Simulation summary

- Ti2InC MAX phase, (11-20) slab, 7.8 Å film: DFT-PBEsol mean distance to the nearest neighbour 2.264 Å, distance between the film's outermost nuclei 6.140 Å, shortest distance between two atoms 1.986 Å
- HfSeTe, sulfur atom occupying a selenium lattice site in a sheet, 1 in 12: MACE-MPA-0 (machine-learned potential) substitution energy -0.34 eV
- Li3Bi (P63/mmc), neutral Li vacancy (9-fold site), 24-atom cell: DFT-PBEsol mean outward shift of the defect site's first shell of neighbours -0.078 Å, largest shift of a host atom 0.094 Å
- NiAs-type NiBi (P63/mmc), As substituting for Bi, 1 in 16: DFT-PBEsol substitution energy -0.20 eV